Simulation summary

[PBEsol (partly with r²SCAN force constants) + T-matrix and Boltzmann transport] m-HfO₂, arsenic dopant on a hafnium site, q = -1, defect density 1×10²⁰ cm⁻³, without phonon-carrier scattering, orientational average (remark: the same calculation in r2SCAN missed its lab check on dopants that give free carriers; the host's anharmonic force constants fit less well than usual): lattice thermal conductivity κL at 300 K in the mass-only approximation for defect scattering = 12.6 W/(m K)
[B2GP-PLYP-D3(BJ)//ωB97X-D3(BJ)] gaseous WBr6, name: tungsten hexabromide (remark: not checked against measurements): ionisation energy (vertical) = 9.81 eV, IE_ad (rearranged cation structure) = 9.15 eV, VEA = 3.71 eV, adiabatic electron affinity = 3.90 eV, negative-ion vertical detachment energy = 3.88 eV